monoclinic Zr2TiSnS8 (space group C2/c, No. 15) by DFT (LDA) (remark: doubtful: it includes the strain energy of another functional's geometry) => energy relative to the C2/m ordering with 67% unlike pairs -2.995 meV/atom
pyrochlore Cd2Os2O7, uniaxially strained by -3% along [111] by DFT-r2SCAN => DOS within ~0.4 eV of EF 0.544 states/eV per atom, strain-induced change in total energy 8.905 meV/atom, uniaxial stress (tension positive) -7.610 GPa
orthorhombic NbWO4 (space group Cmmm, No. 65), at a pressure of 2 GPa by MS2 => DOS within ~0.2 eV of EF 0.487 states/eV per atom
orthorhombic Sr2LaTaO6 (space group Pmm2, No. 25), at a pressure of 2 GPa by HSE06@PBE => computed electronic band gap 3.91 eV
triclinic HFeS2 (space group P-1, No. 2), at a pressure of 6 GPa by LDA+U => DOS within ~0.4 eV of EF 0.274 states/eV per atom
rock-salt CaTe by PET-OMat-S (machine-learned potential) => ΔEf -1.65 eV atom⁻¹ [experiment: formation enthalpy -63 kcal/mol]
monoclinic ordered Ge0.375Si0.625 (space group Cm, No. 8) by r2SCAN+rVV10 => computed lowest direct bandgap 0.966 eV
tetragonal InNaO (space group P4/mmm, No. 123) by LAK => DOS within ~0.2 eV of EF 0.171 states/eV per atom, mean magnitude of the group velocity on the Fermi surface 7.640 10⁵ m/s
Na4SSe (space group P4/mmm) by r2SCAN+D3(BJ) (remark: doubtful) => hole effective mass (harmonic mean over directions) 0.967 m0
tetragonal AgPbAs (space group P42/mmc, No. 131) by DFT-PBEsol => B0 46 GPa
MoS2, 2D form by DFT (LDA) (remark: without LO-TO splitting) => ω_max(Γ) 478 cm-1
monoclinic K4P3Cl3 (space group Cm, No. 8) by DFT-PBE => electron effective mass 1.47 m0